First-principles data

According to r²SCAN, tetragonal Y-Mg-Pt compound YMg<sub>4</sub>Pt<sub>15</sub> [P4/mmm] has an interband ε<sub>2</sub> averaged over 800–2500 nm of 36.